DFT results

- MgTi₅As₂O₁₆ (space group #65): G0W0 with the Bethe-Salpeter equation (from r²SCAN) calculated optical bandgap at the G0W0/BSE level 3.15 eV, lowest direct excitonic transition energy from G₀W₀ and the Bethe–Salpeter equation 3.15 eV, calculated electron–hole binding energy counted in the optical gap E_opt 0.35 eV
- CeSi₅ (space group #71): r2SCAN formation enthalpy -0.2 eV atom⁻¹
- AcAgO₂ (space group #194), gap: G0W0: the Bethe-Salpeter equation (on r²SCAN's bands, from G0W0's gap) calculated lowest dipole-allowed excitonic transition energy (using the G_0W_0 gap) 4.25 eV
- InPS₄ (space group #82): r2SCAN electron effective mass m* 0.59 mₑ